Simulation summary

H1 Li1 S1 [Pmc21], uniaxial strain ∥ [010]: -2% by PBEsol => longest distance from H to its first shell of neighbours 1.359 Å, mean transverse strain 0.367 %
H1 Na1 O1 [Pbcm], (010)-plane biaxial strain: +0.75% by PBEsol => longest distance from H to its first shell of neighbours 0.988 Å
α-HFeO2, (010)-plane biaxial strain: +2% by PBE => longest distance from H to its first shell of neighbours 0.987 Å, strain normal to the (010) plane -0.941 %
H2 K1 O3 P1 Te1 [Cm], uniaxial strain ∥ [010]: -1.2% by r2SCAN => longest distance from H to its first shell of neighbours 1.022 Å, mean transverse strain 0.451 %
cobalt zirconium tin hydride Co2ZrSnH6 [Amm2], (001)-plane biaxial strain: +1.6% by PBEsol => longest distance from H to its first shell of neighbours 1.755 Å, strain normal to the (001) plane -1.543 %
europium hydride EuH2 [Pnma], (001)-plane biaxial strain: -1.5% by PBEsol => longest distance from H to its first shell of neighbours 2.892 Å, strain normal to the (001) plane 1.008 %
Ga1 H2 O4 Y1 [Pm], (001)-plane biaxial strain: -1% by PBE => longest distance from H to its first shell of neighbours 1.024 Å, strain normal to the (001) plane 0.863 %
aluminum hydride AlH3 [Pnnm], uniaxial strain ∥ [100]: +1% by PBEsol => longest distance from H to its first shell of neighbours 1.761 Å, mean transverse strain -0.243 %
cobalt tin hydride CoSnH3 [Cmcm], uniaxial strain ∥ [001]: -1.5% by PBE+D3(BJ) => longest distance from H to its first shell of neighbours 1.630 Å, mean transverse strain 0.269 %
tantalum vanadium hydride TaVH [Cm], (001)-plane biaxial strain: +1.5% by PBEsol => longest distance from H to its first shell of neighbours 1.973 Å, strain normal to the (001) plane -2.386 %